First-principles data

Formula; Case; Theory; Remark; Result
PbTiO3–KNbO3 heterointerface on a (001) KNbO3 substrate; -; a dielectric-dependent hybrid+SOC; -; "hole barrier from the first layer into the second 1.000 eV; calculated first layer's gap 2.359 eV; calculated second layer's gap 2.889 eV"
film of orthorhombic Sc2S3(001) on rhombohedral Bi2Te3(0001); -; r²SCAN+rVV10; -; "work of separation 0.36 J/m²; shortest distance across 3.23 Å; interface dipole 0.31 eV"
amorphous LuNbO4 on 4H-SiC; -; r²SCAN with hybrid band edges; "a learned potential made the glass; this method failed a lab check: barrier for electrons"; electron barrier -0.148 eV
film of tetragonal CoPt(100) on tetragonal PbTiO3(100); -; r²SCAN+rVV10; -; "shortest distance across 1.93 Å; interface dipole 0.69 eV"
film of cubic ScS(100) on hexagonal Pm(0001); -; r²SCAN+rVV10; -; "work of separation 1.51 J/m²; shortest distance across 2.79 Å; contact potential -0.64 eV"
film of cubic MgAl2O4(111) on monoclinic Ta2O5(100); -; r²SCAN+rVV10; -; "work of separation 2.62 J/m²; shortest distance across 1.96 Å; interface dipole -3.66 eV"
Si(110)/TiSi(010) heterointerface with Al atoms occupying Si sites; at a coverage of 1.59 × 10¹⁴ atoms cm⁻²; DFT (r2SCAN); "an idealized interface; this method failed its lab check"; "electron barrier 0.43 eV; hole barrier 0.35 eV"
Pt(001) in contact with Al2SiO5(001); -; r²SCAN+rVV10; -; spacing 1.95 Å
hexagonal LiPd(0001) on an orthorhombic GeAsSe(001) substrate; -; r²SCAN+rVV10 with HSE06 band edges; this method failed a lab check: a barrier's change between two metals on one substrate; "electron barrier 0.95 eV; hole barrier 1.33 eV"
P4mm BaTiO3(100) on P21/c Ag2SiS3(001); -; r²SCAN+rVV10 with HSE06 band edges; -; "valence offset (film less substrate) -1.91 eV; conduction offset (film less substrate) -1.13 eV"
Pm-3m Pd3Sn(100) on Pnma LaAsTe(001); -; r²SCAN+rVV10; -; "shortest distance across 2.63 Å; interface dipole 1.14 eV"
cubic BaF2(111)/InSe(0001) (P6_3/mmc) interface; -; r²SCAN+rVV10 with HSE06 band edges; -; "valence offset (film less substrate) -3.19 eV; conduction offset (film less substrate) 4.52 eV"
a-HfO2/Os3Sb interface; -; DFT (r2SCAN); "a learned potential made the glass; this method failed a lab check: effective work function on HfO₂"; effective work function 4.833 eV
rhombohedral HgIn(11-20) on a hexagonal SrCuAs(10-10) substrate; -; r²SCAN+rVV10 with HSE06 band edges; this method failed a lab check: a barrier's change between two metals on one substrate; "electron barrier 0.57 eV; hole barrier -0.05 eV"
film of tetragonal CuAl2(110) on monoclinic Ag2SiS3(10-1); -; r²SCAN+rVV10; -; "shortest distance across 2.31 Å; interface dipole -0.50 eV"
cubic C(110)/orthorhombic inverse perovskite Sr3SiO(100) interface; -; r²SCAN+rVV10 with HSE06 band edges; -; "valence offset (film less substrate) -1.53 eV; conduction offset (film less substrate) 3.09 eV"